Simulation summary

When a neutral Si-on-Pt antisite in Zr2PtNi3Si4 in P-4m2 (40-atom cell) is calculated with vdW-DF2, the density of states within about 0.4 eV of the Fermi level is 0.422 states/eV per atom.

When a neutral B vacancy in AlB2-type vanadium diboride (24 atoms per supercell) is calculated with DFT-PBEsol, the density of states within about 0.4 eV of the Fermi level is 0.370 states/eV per atom.

When Au substituting for Pt in SrMgHfPt2 in I-4m2 (1 in 10) is calculated with DFT (LDA), the density of states within about 0.4 eV of the Fermi level is 0.713 states/eV per atom.

When Hf₆C in P-31m is calculated with r²SCAN+SOC, the density of states within about 0.4 eV of the Fermi level is 0.709 states/eV per atom.

We ran DFT-PBEsol on InRh₂Mn in P4/mmm (-1% biaxial strain in the (001) plane) and found that its density of states within about 0.4 eV of the Fermi level is 0.625 states/eV per atom, its spin polarisation near the Fermi level is 63.94 % and its largest spin moment on one atom is 3.520 μB.

When a neutral Rh vacancy in Ni₅Rh₄Fe₄ in P-1 (26 atoms per supercell) is calculated with MS-PBEl, the density of states within about 0.4 eV of the Fermi level is 0.829 states/eV per atom, the spin polarisation near the Fermi level is -25.26 %, the net spin moment of the cell is 35.6 μB and the largest spin moment on one atom is 3.105 μB.

When Cu₂Ni₃La in P6/mmm is calculated with DFT-r2SCAN, the density of states within about 0.4 eV of the Fermi level is 0.652 states/eV per atom.

When Hf replacing Ta (next to 4 Ir and 4 Mo) in IrMo₃Ta₄ in Pmmm (6.25% Hf-doped) is calculated with r²SCAN+SOC, the density of states within about 0.4 eV of the Fermi level is 0.523 states/eV per atom.

When neutral Ga on the Au site in GaZnAuTi in Pmmm (32 atoms per supercell) is calculated with DFT-r2SCAN, the density of states within about 0.4 eV of the Fermi level is 0.523 states/eV per atom.

We ran DFT-HSE06 on Ag replacing Cu (site 1 of 2) in Cu₃Sr₂O₅ in Cmmm (on 1 of 12 sublattice sites) and found that its density of states within about 0.4 eV of the Fermi level is 0.162 states/eV per atom.

We ran DFT-PBEsol on Al replacing Zn (next to 12 Ni, 1 Zn and 3 Zr) in Zn₃Ni₈Zr in P3m1 (on 1 of 9 sublattice sites) and found that its density of states within about 0.4 eV of the Fermi level is 0.991 states/eV per atom.

We ran TM on a neutral O vacancy (next to 1 Al and 1 Zr) in Sr3ZrAl2O9 in P-3m1 (45-atom cell) and found that its density of states within about 0.4 eV of the Fermi level is 0.434 states/eV per atom.

When Ir₂BaBP in I4mm is calculated with TM, the density of states within about 0.4 eV of the Fermi level is 0.281 states/eV per atom.

We ran DFT-r2SCAN on a neutral Si vacancy (site 3 of 3) in ordered Si₀.₅Sn₀.₅ in P2/m (24 atoms per supercell) and found that its density of states within about 0.4 eV of the Fermi level is 0.219 states/eV per atom.

We ran AM05 on VTiNb₂O₈ in Cmmm and found that its density of states within about 0.4 eV of the Fermi level is 0.467 states/eV per atom, its spin polarisation near the Fermi level is 58.63 % and its largest spin moment on one atom is 1.880 μB.

When Ga₄Zn₃AuY₂ in C222 is calculated with DFT-HSE06, the density of states within about 0.4 eV of the Fermi level is 0.276 states/eV per atom.